Calculated properties

| crystal | case | method | remark | shortest O(adsorbate)-Zr(surface) bond length [angstrom] | r_min(H···O), hydrogen bond O–H···O with adsorbate as H donor [angstrom] | largest O-H bond length change upon adsorption [angstrom] |
|---|---|---|---|---|---|---|
| clean monoclinic ZrO2(-111) substrate after H2O adsorption | coverage 0.75 per nm², intact | r²SCAN+rVV10 | at best metastable, as a reacted form is lower in r2SCAN+rVV10 | 2.26 | 1.51 | 0.079 |